Q: What does r2SCAN give for CsMg₄PAs₂ (space group No. 123) (P = 3 GPa)?
A: The change in volume is -8.014 %.

Q: What does PBEsol give for LiCuGa₂Se₂S₂ (space group No. 5) (+2.4% isotropic strain within the (010) plane)?
A: The calculated band gap is 1.17 eV.